{"compound": "Al5Cu3Ir (010)", "space_group": "Imm2", "system": "19.5 Å thick film", "method": "DFT (PBEsol)", "average nearest-neighbor distance [angstrom]": 2.485, "film thickness (nucleus to nucleus) [angstrom]": 17.68, "smallest interatomic separation [angstrom]": 2.441}
{"compound": "1T-Se2Sn", "system": "two-dimensional structure, layer number N = 1", "method": "r²SCAN+rVV10", "calculated minimum direct band gap [eV]": 1.447, "experiment": "bulk Se2Sn (CdI2 type, P-3m1): smallest direct gap = 1.97 eV (single crystal, 77 K, allowed direct transitions, optical absorption edge)"}